Computed values

Task: estimate the harmonic transition-state theory on RPBE//rev-vdW-DF2 result for the reaction RuF$_2$* + H* → RuF* + HF* on the Ru(0001) surface (remark: a lower path, on which other bonds change too, may exist; a lower minimum than the products' lies just after the saddle).
Answer: log10 of the backward rate constant in site⁻¹ s⁻¹ at 300 °C and unit coverages 5.6